| crystal | system | theory | remark | work function of the uncoated surface [eV] |
|---|---|---|---|---|
| bare TiC(100) | ordered monolayer of the phosphonic acid C6H7O3P (R-PO(OH)2 → RPO3H* + ½ H2, R = phenyl), 4.29 molecules per nm², 2 per cell | optB88-vdW on rev-vdW-DF2 geometries | not checked against measurements; noisy by about 0.05 eV | 4.70 |
| bare NiAl(110) | ordered monolayer of the phosphonic acid C11H23O3P (R-PO(OH)2 → RPO3H* + ½ H2, R = undec-10-enyl), 4.33 molecules per nm², 1 per cell | optB88-vdW on rev-vdW-DF2 geometries | not checked against measurements; noisy by about 0.05 eV | 4.92 |
| bare RuAl(110) | ordered monolayer of the amine C12H27N (R-NH2 → RNH2*, R = dodecyl), 5.32 molecules per nm², 2 per cell | optB88-vdW on rev-vdW-DF2 geometries | not checked against measurements; r2SCAN+rVV10's magnetism here may be an artefact; noisy by about 0.05 eV | 4.91 |
| adsorbate-free Au(111) surface | ordered monolayer of the alcohol C12H26O (R-OH → RO* + ½ H2, R = dodecyl), 4.58 molecules/nm², 1 per cell | optB88-vdW on rev-vdW-DF2 geometries | not checked against measurements; noisy by about 0.05 eV; without the herringbone reconstruction | 5.46 |
| bare Al(111) | ordered monolayer of the alkyne C10H18 (R-C≡CH → RCC* + ½ H2, R = octyl), 3.63 molecules per nm², 1 per cell | rev-vdW-DF2 | not checked against measurements | 4.25 |
| bare θ-TaN(0001), ending in Ta | ordered monolayer of the phosphonic acid C8H19O3P (R-PO(OH)2 → RPO3H* + ½ H2, R = octyl), 3.36 molecules per nm², 1 per cell | optB88-vdW on rev-vdW-DF2 geometries | not checked against measurements; noisy by about 0.05 eV | 5.26 |
| adsorbate-free Ti(0001) surface | ordered monolayer of the amine C12H27N (R-NH2 → RNH2*, R = dodecyl), 4.49 molecules/nm², 1 per cell | r2SCAN+rVV10 on rev-vdW-DF2 geometries | not checked against measurements; r2SCAN+rVV10's magnetism here may be an artefact | 4.62 |
| clean RuO2(110) surface | ordered monolayer of the phosphonic acid C18H39O3P (R-PO(OH)2 → RPO3H* + H*, R = octadecyl, H* on a surface anion), 2.55 molecules/nm², 1 per cell | r2SCAN+rVV10 on rev-vdW-DF2 geometries | not checked against measurements; r2SCAN+rVV10's magnetism here may be an artefact | 5.61 |
| adsorbate-free Ir(111) surface | ordered monolayer of the phosphonic acid C18H39O3P (R-PO(OH)2 → RPO3* + H2, R = octadecyl), 3.93 molecules/nm², 1 per cell | rev-vdW-DF2 | not checked against measurements | 5.78 |
| uncoated beta-Mo2N(001) | ordered monolayer of the thiol C8H18S (R-SH → RS* + ½ H2, R = octyl), 3.69 molecules/nm², 2 per cell | BEEF-vdW on rev-vdW-DF2 geometries | not checked against measurements; r2SCAN+rVV10's magnetism here may be an artefact | 4.06 |
| adsorbate-free Pt(111) surface | ordered monolayer of the phosphonic acid C11H25O3P (R-PO(OH)2 → RPO3H* + ½ H2, R = undecyl), 3.75 molecules/nm², 1 per cell | optB88-vdW on rev-vdW-DF2 geometries | not checked against measurements; noisy by about 0.05 eV | 6.00 |
| unpassivated tetragonal W2N(001) slab with the β-Mo2N structure | ordered monolayer of the carboxylic acid C5H10O2 (R-COOH → RCOO* + ½ H2, R = butyl), 5.46 molecules/nm², 1 per cell | rev-vdW-DF2 | not checked against measurements | 4.23 |
| adsorbate-free Ni(111) surface | ordered monolayer of the amine C12H27N (R-NH2 → RNH2*, R = dodecyl), 4.81 molecules/nm², 1 per cell | optB88-vdW on rev-vdW-DF2 geometries | not checked against measurements; noisy by about 0.05 eV | 5.39 |
| bare WC(0001), ending in W | ordered monolayer of the carboxylic acid C11H5F17O2 (R-COOH → RCOO* + ½ H2, R = 1H,1H,2H,2H-perfluorodecyl), 3.42 molecules/nm², 1 per cell | r2SCAN+rVV10 on rev-vdW-DF2 geometries | not checked against measurements | 5.14 |
| adsorbate-free Rh(111) surface | ordered monolayer of the carboxylic acid C8H8O2 (R-COOH → RCOO* + ½ H2, R = benzyl), 4.6 molecules/nm², 2 per cell | optB88-vdW on rev-vdW-DF2 geometries | not checked against measurements; noisy by about 0.05 eV | 5.46 |
| adsorbate-free Ta(110) surface | ordered monolayer of the phosphonic acid C11H25O3P (R-PO(OH)2 → RPO3H* + ½ H2, R = undecyl), 5.21 molecules/nm², 2 per cell | optB88-vdW on rev-vdW-DF2 geometries | not checked against measurements; noisy by about 0.05 eV | 4.99 |